monoclinic Na2FeO3 (Cc); r2SCAN+U; formation energy: -1.63 eV/atom
tetragonal Rb3N2Br9 (P4/mmm); r2SCAN; formation energy: -0.85 eV/atom
trigonal Cs3NaBr2 (P-3m1); r2SCAN+rVV10; formation energy: -1.30 eV/atom
orthorhombic SrGeOS2 (P2_12_12_1); r2SCAN; formation energy: -1.73 eV/atom
cubic NiAuZn2 (Fm-3m); r2SCAN; formation energy: -0.18 eV/atom
monoclinic Ca2RuO4 (dicalcium ruthenate) (P2_1/c); r2SCAN; formation energy: -2.38 eV/atom
tetragonal SrPdF4 (P4_2/mmc); r2SCAN; formation energy: -2.75 eV/atom
tetragonal ZrTi4N5 (I4/m); r2SCAN; formation energy: -1.90 eV/atom
hexagonal Ge (germanium) (P6/mmm); r2SCAN; formation energy: 0.39 eV/atom
hexagonal PbThF6 (P-62c); r2SCAN+rVV10; formation energy: -3.72 eV/atom
marcasite iron ditelluride; PBE; formation energy: -0.17 eV/atom [experimental value: formation enthalpy -17.3 kcal/mol (ε, 298 K)]
tetragonal RbBrF4 (rubidium tetrafluorobromate) (I4/mcm); PBE0; formation energy: -1.64 eV/atom
monoclinic Yb2Zn3Ge3 (C2/m); r2SCAN; formation energy: -0.54 eV/atom
wurtzite beryllium telluride; HSE06; formation energy: -0.49 eV/atom
monoclinic Sr2RuTaO6 (C2/m); r2SCAN; formation energy: -2.75 eV/atom
monoclinic NaTaF4 (P2_1/c); r2SCAN+rVV10; formation energy: -2.87 eV/atom
tetragonal NaBaSF (P4/nmm); r2SCAN; formation energy: -2.63 eV/atom
cubic CsKTe (F-43m); r2SCAN; formation energy: -1.20 eV/atom
orthorhombic LiTa3B6 (Amm2); PBE; formation energy: -0.57 eV/atom
hexagonal SrCaMn2O6 (P-6m2); r2SCAN+U; formation energy: -2.44 eV/atom
double perovskite Ba2InSbO6; PBE; formation energy: -2.10 eV/atom
rhombohedral Rb3Au3Sb2 (R-3m); r2SCAN; formation energy: -0.54 eV/atom
cubic Ag3O4 (silver(II,III) oxide) (Pm-3n); PBE; formation energy: 0.06 eV/atom
orthorhombic Sr4Fe4O11 (Pmmm); r2SCAN; formation energy: -2.32 eV/atom